Simulation summary

PBE0-D3(BJ)//ωB97X-D3(BJ) predicts that the product complex of the gas-phase ligand exchange Ni(dmap)2 + SiH(CH3)3 → NiH(dmap) + Si(CH3)3(OCH(CH2N(CH3)2)(CH3)) (singlet; dmap: 1-dimethylamino-2-propoxide) (remark: not checked against measurements) has a ΔH(298 K) relative to separated reactants of -36.4 kJ mol⁻¹. PW6B95-D3(BJ)//ωB97X-D3(BJ) gives the reactant complex of the gas-phase protolysis Pt(CH3)2(cod) + CH3CH(CH3)OH → Pt(CH3CH(CH3)O)(CH3)(cod) + CH4 (singlet; cod: 1,5-cyclooctadiene) (remark: not checked against measurements) a ΔH(298 K) relative to separated reactants of -29.3 kJ mol⁻¹. PBE0-D3(BJ)//ωB97X-D3(BJ) predicts that the In(CH3)2Cl···HCl precursor complex on the gas-phase protolysis pathway to In(CH3)Cl2 + CH4 (singlet) (remark: not checked against measurements) has a ΔH(298 K) relative to separated reactants of -33.1 kJ mol⁻¹. PW6B95-D3(BJ)//ωB97X-D3(BJ) predicts that an intermediate of the gas-phase ligand exchange Ni(CH2CHCH2)Cp + Al(C2H5)3 → Ni(C2H5)Cp + Al(CH2CHCH2)(C2H5)2 (singlet, with both the old and the new bonds) (remark: not checked against measurements) has a ΔH(298 K) relative to separated reactants of -18.3 kJ mol⁻¹. PBE0-D3(BJ)//ωB97X-D3(BJ) gives the product complex of the gas-phase abstraction Rh(EtCp)(CO)2 + O → Rh(cyclo[C(CHCH3)CHCHCHCH])(CO)2 + OH (triplet) (remark: not checked against measurements) a ΔH(298 K) relative to separated reactants of -134.5 kJ mol⁻¹. PW6B95-D3(BJ)//ωB97X-D3(BJ) predicts that the precursor complex for gas-phase formation of W(HCOO)(OH)Cl4 by addition of WOCl4 and HCOOH (singlet) (remark: not checked against measurements) has a ΔH(298 K) relative to separated reactants of -64.9 kJ mol⁻¹. r2SCAN-D4//ωB97X-D3(BJ) predicts that the reactant complex of the gas-phase abstraction Rh(MeCp)(chd) + Br → Rh(cyclo[C(CH2)CHCHCHCH])(chd) + HBr (doublet; chd: 1,3-cyclohexadiene) (remark: not checked against measurements) has a ΔH(298 K) relative to separated reactants of -119.2 kJ mol⁻¹. r2SCAN-D4//ωB97X-D3(BJ) gives the reactant complex of the gas-phase ligand exchange Rh(EtCp)(chd) + AlCl3 → Rh(chd)Cl + Al(EtCp)Cl2 (singlet; chd: 1,3-cyclohexadiene) (remark: not checked against measurements) a ΔH(298 K) relative to separated reactants of -86.0 kJ mol⁻¹. ωB97M-V//ωB97X-D3(BJ) gives the entrance complex for the RuH(PF3)4 + CH4 abstraction channel of the gas-phase RuH2(PF3)4 + CH3 reaction (doublet) (remark: not checked against measurements) a ΔH(298 K) relative to separated reactants of -3.7 kJ mol⁻¹. r2SCAN-D4//ωB97X-D3(BJ) predicts that the Al(C2H5)2(CH3O)···CH3OH precursor complex on the gas-phase protolysis pathway to Al(C2H5)(CH3O)2 + C2H6 (singlet) (remark: not checked against measurements) has a ΔH(298 K) relative to separated reactants of -84.8 kJ mol⁻¹. PBE0-D3(BJ)//ωB97X-D3(BJ) predicts that the reactant complex of the gas-phase protolysis TaH3Cp2 + HBr → TaH2Cp2Br + H2 (singlet) (remark: not checked against measurements) has a ΔH(298 K) relative to separated reactants of -37.6 kJ mol⁻¹. ωB97M-V//ωB97X-D3(BJ) (ωB97X-V for some structures) gives the post-reaction complex of the ligand exchange RuF5 + Al(C2H5)3 → Ru(C2H5)F4 + Al(C2H5)2F in the gas phase (quartet) (remark: not checked against measurements) a ΔH(298 K) relative to separated reactants of -539.8 kJ mol⁻¹. PBE0-D3(BJ)//ωB97X-D3(BJ) predicts that the In(CH3)Cl2···HCl precursor complex on the gas-phase protolysis pathway to InCl3 + CH4 (singlet) (remark: not checked against measurements) has a ΔH(298 K) relative to separated reactants of -28.5 kJ mol⁻¹. r2SCAN-D4//ωB97X-D3(BJ) gives the product complex of the gas-phase protolysis Sc(Me-amd)3 + HCl → Sc(Me-amd)2Cl + HMe-amd (singlet; HMe-amd: N,N'-dimethylacetamidine, Me-amd: N,N'-dimethylacetamidinate) (remark: not checked against measurements) a ΔH(298 K) relative to separated reactants of -151.4 kJ mol⁻¹. PBE0-D3(BJ)//ωB97X-D3(BJ) predicts that the reactant complex of the gas-phase insertion WH2Cp2 + SiF2 → WH(SiHF2)Cp2 (singlet) (remark: not checked against measurements) has a ΔH(298 K) relative to separated reactants of -62.8 kJ mol⁻¹. r2SCAN-D4//ωB97X-D3(BJ) gives the product complex of the gas-phase ligand exchange YCp3 + AlCl3 → YCp2Cl + AlCpCl2 (singlet) (remark: not checked against measurements) a ΔH(298 K) relative to separated reactants of -135.0 kJ mol⁻¹.